DFT results

[r2SCAN molecular dynamics] cubic elemental silicon [Fd-3m], PKA on the Si sublattice, E_PKA = 11.9 eV, one run, T = 0 K, 144 atoms, CN = 4 (Si), initial velocity along [-0.33 -0.95 -1], 49° off the PKA→bonded neighbor vector, impact parameter b = 0.9 Å to Si 3.7 Å ahead: kinetic energy of the struck atom (at 37.17 fs) = 3.15 eV, kinetic energy of the struck atom (at 57.37 fs) = 1.27 eV, kinetic energy of the struck atom (at 85.28 fs) = 0.23 eV
[r2SCAN molecular dynamics] cubic SiGe [F-43m], PKA on the Ge sublattice, E_recoil = 17.2 eV, single run, T = 0 K, N = 144 atoms, CN = 4 (Si), PKA direction [-0.08 -1 -0.75], 33° off the PKA→Si bond vector, impact parameter b = 0.6 Å to Ge 3.9 Å ahead: kinetic energy of the struck atom (at 60.37 fs) = 1.74 eV, kinetic energy of the struck atom (at 91.18 fs) = 0.35 eV, kinetic energy of the struck atom (at 134.94 fs) = 0.15 eV, kinetic energy of the struck atom (at 199.42 fs) = 0.36 eV, kinetic energy of the struck atom (at 296.75 fs) = 3.36 eV, kinetic energy of the struck atom (at 444.75 fs) = 0.54 eV
[r2SCAN molecular dynamics] hafnium(IV) oxide, PKA on the O sublattice, monoclinic baddeleyite structure, axes a < b < c, β = 99°, bonded to 4 Hf, 192-atom cell at 0 K, kicked along [-1 0.34 0.28], 20° from pointing at a bonded neighbour, on a line that passes 0.7 Å from the Hf atom 2.0 Å ahead, one trajectory after a recoil of 29.7 eV (remark: the pseudopotentials are a few % off in the closest collision): kinetic energy of the struck atom (at 3.01 fs) = 25.82 eV, kinetic energy of the struck atom (at 3.65 fs) = 23.26 eV, kinetic energy of the struck atom (at 5.89 fs) = 9.68 eV, kinetic energy of the struck atom (at 8.82 fs) = 11.41 eV, kinetic energy of the struck atom (at 12.27 fs) = 15.20 eV, kinetic energy of the struck atom (at 18.48 fs) = 7.55 eV
[r2SCAN molecular dynamics] trisilicon tetranitride, PKA on the N sublattice, β-phase Si3N4, 20.6 eV primary knock-on atom from a site off the C_3 axes, 3-fold coordinated by Si, 182-atom simulation cell at 0 K, launched in the [-0.17 0.03 0.14 1] direction, 56° from head-on with a bonded neighbour, aimed to miss the Si atom 1.0 Å ahead by 1.4 Å, one run: kinetic energy of the struck atom (at 26.14 fs) = 5.22 eV, kinetic energy of the struck atom (at 39.57 fs) = 2.74 eV, kinetic energy of the struck atom (at 59.74 fs) = 0.25 eV, kinetic energy of the struck atom (at 87.72 fs) = 0.28 eV, kinetic energy of the struck atom (at 129.63 fs) = 0.18 eV, kinetic energy of the struck atom (at 195.42 fs) = 0.06 eV
[r2SCAN molecular dynamics] cubic germanium [Fd-3m], PKA on the Ge sublattice, E_PKA = 27.1 eV, one run, T = 0 K, 144 atoms, CN = 4 (Ge), initial velocity along [0.69 1 -0.38], 54° off the PKA→bonded neighbor vector, impact parameter b = 1.3 Å to Ge 4.5 Å ahead: kinetic energy of the struck atom (at 669.98 fs) = 0.21 eV
[r2SCAN molecular dynamics] hexagonal carborundum [P6_3mc], PKA on the Si sublattice, single 22.6 eV recoil event, 4H structure, one of the nonequivalent lattice sites, 4-fold coordinated by C, 192-atom simulation cell, T = 0 K, initial velocity ~3° from directly toward a bonded atom, at 3° to a nearest-neighbor direction and 109° to the c-axis, aimed 0.1 Å wide of the C atom 1.9 Å ahead: kinetic energy of the struck atom (at 37.84 fs) = 0.36 eV, kinetic energy of the struck atom (at 55.08 fs) = 1.04 eV, kinetic energy of the struck atom (at 83.94 fs) = 0.35 eV, kinetic energy of the struck atom (at 124.76 fs) = 0.19 eV, kinetic energy of the struck atom (at 186.19 fs) = 0.06 eV, kinetic energy of the struck atom (at 276.23 fs) = 0.07 eV
[r2SCAN molecular dynamics] aluminum(III) oxide, PKA on the O sublattice, corundum structure, PKA coordinated by 4 Al, 190-atom supercell at 0 K, recoil direction [0.96 -1 0.04 0.74], 29° from the direction to a bonded neighbor, impact parameter 0.8 Å with the O atom 2.6 Å ahead, single trajectory, PKA energy 46.9 eV: kinetic energy of the struck atom (at 2.84 fs) = 39.48 eV, kinetic energy of the struck atom (at 3.81 fs) = 32.56 eV, kinetic energy of the struck atom (at 5.93 fs) = 22.47 eV, kinetic energy of the struck atom (at 8.52 fs) = 20.93 eV, kinetic energy of the struck atom (at 12.81 fs) = 10.80 eV, kinetic energy of the struck atom (at 19.08 fs) = 1.02 eV
[r2SCAN molecular dynamics] silicon(IV) oxide, PKA on the O sublattice, low-quartz structure, struck atom bound to 2 Si, 0 K box of 180 atoms, launched with 39.1 eV of kinetic energy ca. 3° off the [11-20] direction and 22° off a direct hit on a bonded atom, O lying 4.9 Å ahead at a lateral offset of 0.3 Å, one simulation: kinetic energy of the struck atom (at 2.59 fs) = 27.78 eV, kinetic energy of the struck atom (at 3.66 fs) = 17.58 eV, kinetic energy of the struck atom (at 5.53 fs) = 13.53 eV, kinetic energy of the struck atom (at 8.81 fs) = 14.80 eV, kinetic energy of the struck atom (at 13 fs) = 12.88 eV, kinetic energy of the struck atom (at 18.38 fs) = 10.93 eV
[r2SCAN molecular dynamics] hexagonal aluminium nitride [P6_3mc], PKA on the N sublattice, one trajectory in a 192-atom wurtzite supercell at 0 K, primary knock-on atom bound to 4 Al and given 117 eV of kinetic energy, impulse approx. 3° from [000-1] and 3° from aiming at a bonded neighbour, launch line offset 0.1 Å from the Al atom 1.9 Å ahead: kinetic energy of the struck atom (at 2.25 fs) = 86.08 eV, kinetic energy of the struck atom (at 3.47 fs) = 24.02 eV, kinetic energy of the struck atom (at 5.23 fs) = 6.70 eV, kinetic energy of the struck atom (at 7.95 fs) = 17.24 eV, kinetic energy of the struck atom (at 11.56 fs) = 17.78 eV, kinetic energy of the struck atom (at 17.52 fs) = 11.25 eV